Computed values

Calculations on ZnO (F-43m) with PBE0@PBE yield a calculated minimum direct band gap of 3.161 eV. Experimentally, it has a band gap of 3.27 eV (zinc blende).
Calculations on W2MoSi6 (No. 21) (under biaxial strain of -1.2% in the (100) plane) with PET-OMAD-S (machine-learned potential) (remark: without LO-TO splitting) yield a top zone-centre optical mode of 427 cm^-1.